Calculated properties

Calculations on Mg incorporated on the Si sublattice next to a Si vacancy (Mg_Si–V_Si) in 4H-silicon carbide (4H polytype, charge +1, spin 3/2, on the quasi-cubic site of Si and the quasi-cubic site of Si, about C1 symmetry, nucleus: Si with 4 C at 1.83 to 1.90 Å, 1.83 Å from the atom with the most spin) with r²SCAN on HSE06 geometries (remark: a state with opposed spins is lower; the ground state is unsure; the isotropic part lacks core polarization) yield a Si-29 contact hyperfine constant of 11.2 MHz and an anisotropic part b of the silicon-29 hyperfine interaction (where A∥ = a + 2b) of 0.20 MHz.
With PBEsol on HSE06 geometries, we obtain for a native Ge interstitial (Ge_i) in zinc-blende Si0.5Ge0.5 (an ordered alloy, charge +1, spin 1/2, about Cs symmetry, nucleus: Si with 2 Si at 2.44 Å and 4 Ge at 2.47 to 2.62 Å, part of the defect and with the most spin) (remark: this charge is never the stable one; the isotropic part lacks core polarization) a Si-29 contact hyperfine constant of -80.8 MHz and an anisotropic part b of the silicon-29 hyperfine interaction (where A∥ = a + 2b) of -26.3 MHz.
With DD-PBE0 on HSE06 geometries, we obtain for interstitial Os in diamond cubic Si (Fd-3m) (charge +1, spin 1/2, about D2d symmetry, nucleus: Si with 4 Si at 2.35 Å, 5.95 Å from the atom with the most spin, mean of 4 alike) (remark: sensitive to the k-mesh; the isotropic part lacks core polarization) a Si-29 contact hyperfine constant of -7.99 MHz and an anisotropic part b of the silicon-29 hyperfine interaction (where A∥ = a + 2b) of -0.90 MHz.
Calculations on Fe at an interstitial site (Fe_i) in β-silicon nitride (charge -2, spin 1, about Cs symmetry, nucleus: Si with 4 N at 1.80 to 1.82 Å and 1 Fe at 2.42 Å, 2.42 Å from the atom with the most spin) with DD-PBE0 on HSE06 geometries (remark: the isotropic part lacks core polarization) yield a Si-29 contact hyperfine constant of 51.7 MHz and an anisotropic part b of the silicon-29 hyperfine interaction (where A∥ = a + 2b) of 2.79 MHz.
With r²SCAN on HSE06 geometries, we obtain for Mg incorporated on the Si sublattice next to P incorporated on the Si sublattice (Mg_Si–P_Si) in alpha-quartz silicon dioxide (charge 0, spin 1/2, about C1 symmetry, nucleus: Si with 4 O at 1.60 to 1.65 Å, 1.65 Å from the atom with the most spin) (remark: HSE06, which gave the structure, may spread the hole too far; the isotropic part lacks core polarization) a Si-29 contact hyperfine constant of 30.7 MHz and an anisotropic part b of the silicon-29 hyperfine interaction (where A∥ = a + 2b) of -0.73 MHz.
Calculations on F incorporated on the O sublattice next to a Si vacancy (F_O–V_Si) in sinoite (disilicon dinitride oxide) (charge -1, spin 1, about C1 symmetry, nucleus: Si with 1 O at 1.63 Å and 3 N at 1.69 to 1.74 Å, 1.69 Å from the atom with the most spin) with DD-PBE0 on HSE06 geometries (remark: the isotropic part lacks core polarization) yield a Si-29 contact hyperfine constant of 15.7 MHz and an anisotropic part b of the silicon-29 hyperfine interaction (where A∥ = a + 2b) of -1.22 MHz.